[r²SCAN] Nd5Ga3 [I4/mcm], (001)-oriented surface, outermost layer a half layer of Ga, subsurface 2 Nd: surface energy = 0.9 J/m2
[r²SCAN] orthorhombic MnP [Pnma], (001) surface, ending in P over Mn: surface energy = 1.5 J/m2